With GGA-PBEsol, we obtain for B1 ferrous oxide (initially I4/mmm) a net magnetization of 2.00 μ_B/atom.